Computed values

When Lu3H in R3m is calculated with DFT (PBE), the calculated band-gap energy is 0.0 eV.
We ran r2SCAN meta-GGA on Zn2(NO3)Cl3 in C2 and found that its high-frequency dielectric constant is 2.69.
We ran r2SCAN+D4 on ScSI in Pmmn and found that its closest approach in energy of the top valence band to the next lower band around the VBM is 0.28 eV, its hole effective mass in the lightest direction is 0.23 m_e, its effective hole mass mh* along the direction of largest mass is 1.48 m_e, its splitting between the top two valence bands at the VBM is 0.35 eV, its in-plane electron effective mass anisotropy ratio (max/min) is 5.8 and its conduction-band effective mass in the lightest intralayer direction is 0.85 m_e.
When PbRu(CN)4 in P21 is calculated with r2SCAN+rVV10, the heat of formation is 0.2 eV atom⁻¹.